Calculated properties

## Sc-substituted polar orthorhombic Hf$_{0.25}$Zr$_{0.75}$O$_{2}$ with Sc on 12.5% of cation sites and 3.12% of the O sites vacant to compensate it, no applied stress, random alloy modelled by one Zr$_{21}$Hf$_{7}$Sc$_{4}$O$_{62}$ SQS, single-domain, axis convention: 1 the longest axis, 3 parallel to P on the fluorite-referenced branch
LDA results
remark: not checked against measurements; the polar phase is strongly distorted
piezoelectric coefficient d$_{31}$: 7.8 pm/V
piezoelectric coefficient d$_{32}$: -5.6 pm/V
piezoelectric coefficient d$_{15}$: 6.6 pm/V
piezoelectric coefficient d$_{24}$: 17.9 pm/V